{"formula": "monoclinic calcium gold germanide (Ca₂AuGe₂)", "sg": "C2/m", "case": "(010) surface plane, 8.9-Å-thick slab", "xc": "DFT-PBEsol", "workfunction [eV]": 3.46}
{"formula": "tetragonal Y-Fe-Sn compound YFe₄Sn₆", "sg": "I4̄2m", "case": "(001) surface plane, 4.7-Å-thick slab", "xc": "BEEF-vdW", "workfunction [eV]": 4.32}
{"formula": "titanium zinc nitride (Ti₂ZnN)", "case": "film, in (101̄0) orientation,, ≈13 Å thick, Ti → Cr substitution at the outermost Ti sites", "xc": "hybrid DFT (HSE06)", "remark": "doubtful", "workfunction [eV]": 3.42}
{"formula": "rhombohedral Y-Sc-Ni compound YSc₃Ni₄", "sg": "R3̄m", "case": "(101̄0) surface plane, 3.8-Å-thick slab", "xc": "GAM", "workfunction [eV]": 2.61}
{"formula": "tetragonal Pu-In compound PuIn", "sg": "P4/mmm", "case": "(110) surface plane, 6.6-Å-thick slab", "xc": "DFT (LDA)", "workfunction [eV]": 3.93}
{"formula": "tetragonal Sc-Co-Cu compound Sc₅Co₄Cu", "sg": "P4/mmm", "case": "(110) surface plane, 8.7-Å-thick slab", "xc": "DFT (LDA)", "workfunction [eV]": 3.99}
{"formula": "scandium nickel aluminum silicide (Sc₂NiAl₄Si₂)", "case": "film, in (001) orientation,, ≈9-Å-thick layer with the outermost Sc substituted by Mg, indices in the ordered crystal's lattice basis", "xc": "TM", "remark": "doubtful", "workfunction [eV]": 3.29}
{"formula": "Mg4Pd5Au", "sg": "P4/mmm", "case": "(110) surface, 6.8 Å film", "xc": "DFT-PBEsol", "workfunction [eV]": 4.39}
{"formula": "monoclinic TiTa₃C₃Si", "sg": "Cm", "case": "(010) surface plane, 6.1-Å-thick slab", "xc": "DFT-PBEsol", "workfunction [eV]": 4.00}
{"formula": "hexagonal Y-Au-Ag compound Y₃Au₂Ag₃", "sg": "P6̄2m", "case": "(101̄0) surface plane, 19.1-Å-thick slab", "xc": "rev-vdW-DF2", "workfunction [eV]": 3.69}
{"formula": "orthorhombic ordered W₀.₅Mo₀.₅GeSi", "sg": "Amm2", "case": "(010) surface plane, 6.9-Å-thick slab", "xc": "N12", "workfunction [eV]": 4.08}
{"formula": "monoclinic lanthanum ruthenium telluride (La₆RuTe₅)", "sg": "C2/m", "case": "(100) surface plane, 11.0-Å-thick slab", "xc": "DFT-PBEsol", "workfunction [eV]": 2.83}
{"formula": "Cu3Si", "case": "(0001) film, about 8 Å thick, with Ag for the outermost Cu", "xc": "DFT (r2SCAN)", "workfunction [eV]": 4.62}
{"formula": "cubic cesium tungsten bromide (Cs₂WBr₆)", "sg": "Fm3̄m", "case": "(111) surface plane, 12.2-Å-thick slab", "xc": "DFT-PBEsol", "workfunction [eV]": 4.04}
{"formula": "tetragonal V-W-Cr compound V₄W₃Cr", "sg": "P4/mmm", "case": "(110) surface plane, 4.3-Å-thick slab", "xc": "hybrid DFT (HSE06)", "workfunction [eV]": 4.77}
{"formula": "Nb-Ni compound Nb₆Ni₇", "case": "film, in (101̄1) orientation,, ≈8 Å thick, Nb → Zr substitution at the outermost Nb sites", "xc": "DFT-PBEsol", "workfunction [eV]": 3.92}